We ran harmonic transition-state theory on optB88-vdW//rev-vdW-DF2 on the formation of MoON* and Cl* from MoONCl* on the Mo/N-terminated β-Mo2N(001) slab (remark: the same calculation in rev-vdW-DF2 missed its lab check on barriers) and found that its log10 of the forward rate constant in s⁻¹ at 200 °C is 6.7, its log10 of the forward rate constant in s⁻¹ at 300 °C is 7.7, its log10 of the forward rate constant in s⁻¹ at 400 °C is 8.4 and its log10 of the reverse reaction rate per site in s⁻¹ at unit coverages and 300 °C is 10.8.

We ran harmonic transition-state theory on rev-vdW-DF2 on breakdown of Co(CH2CHCH2)(CO) already adsorbed on Co/Si-terminated CoSi(100) into Co(CO)* and CH2CHCH2* (remark: this method missed its lab check on barriers; the saddle has no imaginary mode on a rigid slab) and found that its log10 of the forward rate constant in s⁻¹ at 200 °C is 2.4, its log10 of the forward rate constant in s⁻¹ at 300 °C is 4.4, its log10 of the forward rate constant in s⁻¹ at 400 °C is 5.8 and its log10 of the reverse reaction rate per site in s⁻¹ at unit coverages and 300 °C is 7.3.